Simulation summary

At the r2SCAN+rVV10 level, the band of the Si-O stretch of O bonded to Hf and Si (mixed with the Hf-O stretch of O bonded to Hf and Si; one mode per cell) at the reacting site before the step O-HfBr3* + H2O → O-HfBr2(OH)* + HBr (earlier: HfBr4 binds at O-H and loses Br as HBr) on SiO₂(101) (α-cristobalite, 4.9 single silanols/nm²) (computational cell 1.6 nm² in area) (remark: such values missed their lab check in r2SCAN+rVV10) shows an ω_harm of 1024 cm^-1 and an ω_harm (D in place of H) of 1026 cm^-1.